With r²SCAN, we obtain for YRhGe3 (Pmn2_1, No. 31) a resistivity times mean free path along worst axis of 61.6 ×10⁻¹⁶ Ω m².

With r²SCAN, we obtain for Zr8C5 (R-3m) a nearest neighbours (Zr–C) of 2.29 Å.